First-principles data

When a vertically stacked bilayer of HfSSe over ZrS2 (HfSSe ordered S-Hf-Se from below) at the midway point between AbC AbC and AbC BcA stacking (sites lettered from the bottom, anions in capitals, strained to a common lattice) is calculated with HSE06-D3(BJ) on r2SCAN+rVV10 geometries (remark: not checked against measurements), the electrostatic potential offset between vacuum plateaus (top minus bottom) is -27.1 mV.
When a bilayer of HfSSe (S-Hf-Se from the bottom) on HfSe2 in AbC BcA stacking (sites lettered from the bottom, anions in capitals, strained to a common lattice) is calculated with rev-vdW-DF2 (remark: not checked against measurements), the electrostatic potential offset between vacuum plateaus (top minus bottom) is -63.1 mV, the rigid-layer shear (C) mode frequency is 8.9 cm-1 and the wavenumber of the rigid-layer breathing mode is 27.2 cm-1.
When a vertically stacked bilayer of HfSSe over HfS2 (HfSSe ordered Se-Hf-S from below) at the midway point between AbC AcB and AbC BaC stacking (sites lettered from the bottom, anions in capitals, strained to a common lattice) is calculated with HSE06-D3(BJ) on r2SCAN+rVV10 geometries (remark: not checked against measurements), the electrostatic potential offset between vacuum plateaus (top minus bottom) is 21.3 mV.
We ran rev-vdW-DF2 on the AbA–BcB stacking of bilayer MoSSe with its S-Mo-Se sheets in S-to-S contact (at +2% biaxial strain, sites lettered from the bottom, anions in capitals) (remark: not checked against measurements) and found that its electrostatic potential offset between vacuum plateaus (top minus bottom) is -80.8 mV, its rigid-layer shear (C) mode frequency is 20.7 cm-1, its wavenumber of the rigid-layer breathing mode is 34.5 cm-1, its energy spacing between the highest and second-highest valence bands at K is 84 meV and its average electrostatic potential at the top-layer atoms relative to the bottom-layer atoms is -79.5 mV.